Q: What does DFT (r2SCAN) give for tetragonal ordered Mg0.5Zn0.5S (I-42d)?
A: The density is 3.03 g/cm³, the energy above competing phases is 26 meV/atom and the cohesive energy is 3.58 eV/atom.

Task: estimate the DFT (PBE) result for orthorhombic TaVB2 (Amm2).
Answer: density 10.23 g/cm³, energy above competing phases 28 meV/atom, cohesive energy 7.32 eV/atom and states at Fermi level 0.28 per eV per atom

Task: estimate the DFT (PBE) result for trigonal Mg11Bi8 (P3m1).
Answer: density 5.80 g/cm³, energy above competing phases 44 meV/atom, cohesive energy 2.10 eV/atom and states at Fermi level 0.36 per eV per atom

Q: What does DFT (r2SCAN) give for monoclinic CsCu3Se2 (C2/m)?
A: The density is 6.15 g/cm³, the energy above competing phases is 29 meV/atom and the cohesive energy is 3.42 eV/atom.